YbClF (space group P4/nmm), at 600 K by r²SCAN => frequency below which heat is carried in 100 nm grains (50%) 61 cm-1, frequency below which heat is carried in 100 nm grains (90%) 277 cm-1
Ca4BiSbO (space group I4mm) by r2SCAN + spin-orbit coupling (remark: The undoped crystal's own electrons and holes change the coefficient by 10 μV/K or more up to 10¹⁸ per cm³ at 900 K, and the second set's often at heavier doping and lower temperature too. Those values hang on the gap, and on giving electrons and holes the same relaxation time. r2SCAN usually makes a gap too narrow. HSE06 gives these bands a gap of 1.09 eV) => undoped Seebeck coefficient (600 K) -86 μV/K, undoped Seebeck coefficient (900 K) -54 μV/K
P4 Rh6 Sc1 (space group P-6) by r²SCAN => highest mode slope 2.2 cm-1/GPa, highest mode Gruneisen parameter 0.85, least Gruneisen parameter of modes from 50 cm-1 -4.7, bulk modulus 186 GPa
Sc3MgO (space group Pm-3m) by r²SCAN => highest mode slope 10.5 cm-1/GPa, highest mode Gruneisen parameter 2.30, least Gruneisen parameter of modes from 50 cm-1 0.53, bulk modulus 90 GPa
Er2 S3 (space group Pnma) by r²SCAN => vibrational free energy (50 K) 35 meV/atom, vibrational free energy (100 K) 32 meV/atom, vibrational free energy (200 K) 14 meV/atom, vibrational free energy (298 K) -13 meV/atom, vibrational free energy (600 K) -140 meV/atom, vibrational free energy (1000 K) -367 meV/atom
Ge1 Se1 (space group R-3m) by r2SCAN+rVV10 (remark: may be too low, without LO-TO splitting) => highest phonon frequency 258 cm-1
In2GeTe (space group I-42d), electrons by r2SCAN + spin-orbit coupling (remark: The undoped crystal's own electrons and holes change the coefficient by 10 μV/K or more up to 10¹⁸ per cm³ at 600 K and up to 10¹⁸ at 900 K, and the second set's often at heavier doping and lower temperature too. Those values hang on the gap, and on giving electrons and holes the same relaxation time. r2SCAN usually makes a gap too narrow. HSE06 gives these bands a gap of 0.36 eV) => Seebeck coefficient at 600 K (doping 1e+18 per cm³) -118 μV/K, Seebeck coefficient at 600 K (doping 1e+19 per cm³) -67 μV/K
As1 In1, electrons in the conduction band by HSE06 + spin-orbit coupling => Seebeck coefficient at 300 K (doping 1e+18 per cm³) -87 μV/K, Seebeck coefficient at 300 K (doping 1e+19 per cm³) -31 μV/K